{"formula": "B2Ti", "sg": "P6/mmm", "case": "interstitial vanadium diffusion", "xc": "RPBE on r2SCAN geometries", "remark": "not checked against measurements; may not be converged with the cell's size", "dissolution energy of V at the rate-limiting saddle point (reference: bulk vanadium) [eV]": 10.41}